Formula & System & Theory & Remark & Alloy formation energy referenced to the corresponding GeS and GeTe sheets [meV/atom] \\
\hline
ordered GeTe$_{0.25}$S$_{0.75}$ & atomically thin sheet & DFT-PBEsol & doubtful: it includes the strain energy of another functional's geometry & 29.77 \\